Simulation summary

When HfPd8 in I4/mmm (+3% uniaxial strain along [001]) is calculated with AM05, the average DOS within approximately ±0.2 eV of the Fermi level is 0.999 states/eV per atom.
When Zr$_3$S$_3$Se$_2$Te in P3m1, no. 156 (at the lattice parameters of Ti$_3$S$_3$Se$_2$Te) is calculated with r²SCAN+D3(BJ), the average DOS within approximately ±0.2 eV of the Fermi level is 0.522 states/eV per atom.
When Ni$_8$Co in I4/mmm, no. 139 is calculated with AM05, the average DOS within approximately ±0.2 eV of the Fermi level is 1.393 states/eV per atom, the degree of spin polarisation around E$_F$ is -76.46 % and the maximum local spin moment is 1.749 μB.
When CuIrC$_4$ in Cmmm, no. 65 is calculated with DFT-r2SCAN, the ΔH$_f$ is 2.09 eV atom⁻¹.